At the r2SCAN level, the (001) surface of YSb3Se6 in Pm shows a surface energy per unit area of 0.0 J/m^2.

According to r2SCAN, the (101) surface of ordered BaLaHf₀.₅Ti₁.₅O₅N in P1, triclinic (remark: may be polar) has a surface energy per unit area of 1.1 J/m^2.

According to r2SCAN+rVV10, the (101̄) surface of chlorofluoromethane in P2₁, monoclinic has a surface energy per unit area of 0.1 J/m^2.

At the r2SCAN level, the (112) surface of Cu6Be6Zn in I4/mmm shows a surface energy per unit area of 1.9 J/m^2.